Calculations on the reaction Zr(CH3O)* → Zr* + CH3O* on Al-terminated D023-ZrAl3(110) with rev-vdW-DF2 (remark: this method puts whole depositions too far uphill) yield a reaction energy (each species adsorbed separately) of 0.47 eV.
With rev-vdW-DF2//r2SCAN+rVV10, we obtain for the etch step *NiBr + *Br → NiBr2(g) (the Ni is an adatom, and takes Br from the terrace) on NiAl(110) with 4.3 bromine atoms per square nanometre on the terrace (0.92 nm² cell) (remark: not checked against measurements; a structure isn't fully relaxed) a reaction energy (to the adsorbed products, before desorption) of 0.05 eV.